Calculated properties

r2SCAN+rVV10//rev-vdW-DF2 run on reaction MoCp(CO)2(NO)* → MoCp(CO)2* + NO* on Mo(111) (remark: this method puts whole depositions too far uphill) finished: reaction energy E_rxn, non-interacting separate adsorbates = -0.18 eV
r²SCAN run on amorphous 2:3:1 indium-gallium-zinc oxide, In atom (neighbours O at 2.06, 2.10, 2.16, 2.24, 2.27 and 2.36 Å; nearest metal Ga at 3.15 Å; 5.46 Å from the defect) at an O vacancy (charge +1; the missing O was bonded to 1 In and 2 Ga; nearest metals Ga at 1.7 Å, In at 2.1 Å, Ga at 2.3 Å, Ga at 3.2 Å and Ga at 3.7 Å) (remark: a learned potential made the glass; this form is never the stable one in HSE06) finished: s-projected atomic spin population (PAW sphere) = 0.002 electrons, p component of the local spin magnetization in the PAW sphere = 0.002 electrons, d contribution to the atomic spin moment inside the PAW sphere = 0.001 electrons
B3LYP-D4/C-PCM run on second intermediate in the aqueous cleavage of the Si-N bond of Si(OH)2-NH in the ring Si(OH)2NH(SiH2NH)2 (a cluster model of silicon nitride) by H3PO4, 3 further explicit waters, etchant at 1 mol/L, associative path; at this point: adduct finished: length of the Si–N bond to the leaving group = 2.036 Å
HSE06 ΔSCF on r2SCAN+rVV10 geometries run on β-Si3N4(0001) with 6.0 NH2 and 6.0 NH per nm², surface N atom (bonded to 2 H and Si, and to C of the adsorbate; donating an H bond to N; 0.1 Å above the adsorbate-free surface's top heavy atom) beside intact adsorbed CH2, coverage 0.67 per nm² (remark: its lab check passed, but had no case like this; at best metastable, as a reacted form is lower) finished: N 1s binding energy (referenced to the vacuum level of the adsorbate-free surface, calibrated to one measured line) = 404.09 eV, N 1s BE shift from the substrate signal = 3.65 eV
ωB97M-V//ωB97X-D3(BJ) run on formation of the CO⁺/Ir(PH₃)⁻ ion pair in electron collisions with free Ir(CO)(PH₃) molecules (remark: not checked against measurements; unsure, as CCSD(T) disagrees; a ground state's spin is unsure) finished: thermochemical onset at 0 K = 16.00 eV
GGA-PBEsol run on B2 RuAl, Nb_Ru defect (remark: not checked against measurements) finished: V_rel = 6.8 Å^3, dE_f/dε for biaxial strain in the (001) plane, tension positive = -98 meV/%, strain coefficient of the formation energy for uniaxial stress along [100], tension positive = -33 meV/%
r2SCAN on r2SCAN+rVV10 geometries run on α-cristobalite SiO₂(101) surface with 4.9 single silanol groups per nm², O atom (in Cl2HMoO2; bonded to H and Mo; donating an H bond to O) of the adsorbed product of the step O-MoOCl3* + H2O → O-MoOCl2(OH)* + HCl (earlier: MoOCl4 binds at O-H and loses Cl as HCl), coverage 0.61 × 10¹⁴ cm⁻² (remark: the product may have lower forms) finished: ground-state Bader charge of O = -1.07 e, net Bader charge of the core-ionized oxygen atom, core-hole charge included = -0.73 e, adsorbate's uptake of Bader electrons in response to core ionisation (overstates the charge transfer) = 0.22
PBE0-D3(BJ)//ωB97X-D3(BJ) run on gas-phase dissociative electron attachment e⁻ + GaMeF2 → GaMeF⁻ + F (remark: not checked against measurements) finished: thermochemical onset at 0 K = 3.78 eV
HSE run on interstitial O in non-crystalline In-Ga oxide of metal ratio In:Ga = 1:5, peroxide dumbbell when relaxed at charge 0, O–Ga 1.85/2.34 Å at one end, O–Ga 1.96 Å and O–In 2.18 Å at the other (remark: a learned potential made the glass; not checked against measurements, and a related check on crystals missed; a single hole may be bound too weakly; one site in one model; includes a lasting rearrangement of the glass) finished: (0/-1) defect level below the bottom of the conduction band = 1.18 eV, (-1/-2) defect level below the bottom of the conduction band = 1.81 eV, acceptor ionization energy (0/-1) = 2.09 eV, (-1/-2) defect level above the top of the valence band = 1.45 eV
HSE06 ΔSCF on r2SCAN geometries run on anatase TiO₂ (I4₁/amd), Mg_Ti defect, charge 0, atom: Mg with 6 O at 1.94 to 2.51 Å, part of the defect (remark: such values missed their lab check, which had only other elements; metastable, as the same atoms form a lower defect; the frozen core may make Mg's shifts 10 to 20% too large) finished: Mg 2p core-level binding energy shift relative to substitutional Mg on the Ti site in charge state -2 = 0.52 eV
HSE run on wurtzite ZnO alloyed with Be at 16.7% of the cation sites, cell and ions relaxed to zero stress, single Zn₄₀Be₈O₄₈ SQS cell (remark: this method missed its lab check) finished: computed band gap Eg (counting any defect levels) = 3.1 eV
r2SCAN on r2SCAN+rVV10 geometries run on bare Si(100) p(2×2) surface with tilted dimers, Zr atom (bonded to 3 N and 5 C, and to Si of the surface) of intact adsorbed ZrCp(NMe2)3, coverage 0.85 × 10¹⁴ cm⁻² (remark: partly dissociated, with a bond stretched by over 18%; less sure, as electrons probably drifted into a level that the hole pulls down) finished: net Bader charge of the core-ionized zirconium atom, core-hole charge included = 1.83 e, adsorbate's uptake of Bader electrons in response to core ionisation (overstates the charge transfer) = 0.63
HSE run on m-HfO₂, (Al_Hf + V_O) complex, charge +2, spin 1/2, on the O site with 3 Hf at a mean 2.08 Å, about C1 symmetry, nucleus: Hf with 7 O at 2.03 to 2.26 Å, 4.32 Å from the atom with the most spin (remark: the isotropic part lacks core polarization) finished: Hf-177 isotropic HFCC = 5.33 MHz, ¹⁷⁷Hf dipolar HFC A_dip (A∥ = A_iso + 2A_dip) = 1.36 MHz
HSE06 on r2SCAN geometries run on amorphous In-Ga oxide (In:Ga = 1:1), Ga atom (with a share of the trapped electrons; neighbours O at 1.86, 1.88, 1.98 and 2.05 Å; nearest metal In at 2.70 Å; 3.07 Å from the defect) at an O vacancy holding one H (charge -1; as H on metal; the missing O was bonded to 4 In; nearest metals In at 2.1 Å, In at 2.3 Å, In at 2.3 Å, In at 2.6 Å and Ga at 3.1 Å) (remark: such values missed their lab check; a learned potential made the glass; it may ionize in a larger cell; metals trap two of the electrons, and in HSE06 such forms are almost never as stable as charge +1; the sign means little, as η is near 1) finished: nuclear quadrupole coupling constant C_Q of ⁷¹Ga = -18.1 MHz, asymmetry parameter of the nuclear quadrupole interaction = 0.93
r2SCAN+rVV10 run on H adatom on a freestanding h-BN monolayer (remark: not checked against measurements) finished: ΔHf(q = 0) vs H₂ gas = 2.26 eV
ωB97M-V//r2SCAN+rVV10 run on LaF₃ (0001) surface, ligand transfer F* + Sn(acac)2 → acac* + SnF(acac), which hands acac to a top La atom (originally bonded to 9 F), A = 1.33 nm² per surface cell (remark: r2SCAN+rVV10 missed its lab check on barriers; a higher saddle may lie on the way; a lower path may exist; the ligand ends on another atom; the saddle covers only a later part of the step) finished: maximum energy climb along the path through desorption, from any state to a later one = 1.35 eV
CCSD(T)//ωB97X-D3(BJ) run on negative-ion formation pathway Zr(OH) + e⁻ → OH⁻ + Zr in the gas phase (remark: not checked against measurements; an atom's spin-orbit lowering may be too small) finished: thermochemical onset at 0 K = 3.52 eV
optB88-vdW//rev-vdW-DF2 run on CH₃C(CH₂)O(ads) → CH₂C(CH₂)O(ads) + H(ads) on the Ru(101̄5) surface (remark: the same calculation in rev-vdW-DF2 missed its lab check) finished: transition-state energy relative to the adsorbed reactant = 0.54 eV
RPBE//rev-vdW-DF2 run on the reaction cyclo[CH(SiI3)CHCHCHCH]* → cyclo[CH(SiI2)CHCHCHCH]* + I* on Si-terminated PtSi(011) (axes b < a < c) (remark: not checked against measurements) finished: reaction energy E_rxn, non-interacting separate adsorbates = -0.71 eV
r²SCAN run on zinc blende InP (F4̄3m), Sn_In defect, charge state +1 (remark: such values missed their lab check, which had only other elements; one k-point can split like atoms by about 0.3 eV) finished: ΔEB(P 2p) relative to the perfect crystal (initial state, mean of 4 atoms 2.5 Å from the defect centre) = 0.61 eV, ΔEB(In 3d) relative to the perfect crystal (initial state, mean of 11 atoms 4.2 Å from the defect centre) = 0.30 eV
a collision-limit estimate on CCSD(T)//PBE0-D3(BJ) run on the gas-phase reaction [PbI2]2 → 2 PbI2 (remark: not checked against measurements) finished: log10 of the upper-bound first-order rate constant (s⁻¹) in the high-pressure limit at 200 °C = 6.4, log10 of the upper-bound first-order rate constant (s⁻¹) in the high-pressure limit at 300 °C = 8.8, log10 of the upper-bound first-order rate constant (s⁻¹) in the high-pressure limit at 400 °C = 10.4
r²SCAN run on amorphous 3:1:2 indium-gallium-zinc oxide, In atom (bonded to 7 O; 3.87 Å from the defect) at an O vacancy (charge +2; the missing O was bonded to 2 In and 2 Zn; nearest metals Zn at 1.9 Å, In at 2.2 Å, In at 2.3 Å, Zn at 2.5 Å and In at 3.6 Å) (remark: such values missed their lab check, which had only other elements; a learned potential made the glass) finished: QCC C_Q for In-115 = -259 MHz, asymmetry parameter of the nuclear quadrupole interaction = 0.38
r²SCAN run on wurtzite InN, S_N defect finished: net atomic charge of S from Bader analysis, defect charge state +1 = -1.05 e
r²SCAN run on amorphous 10:1:1 indium-gallium-zinc oxide, In atom (bonded to 5 O at 2.08 to 2.19 Å) (the lower in coupling of 2 such), quenched, defect-free, sample ID 4 (remark: such values missed their lab check, which had only other elements; a learned potential made the glass; the sign means little, as η is near 1) finished: QCC C_Q for In-115 = 191 MHz, asymmetry parameter of the nuclear quadrupole interaction = 0.94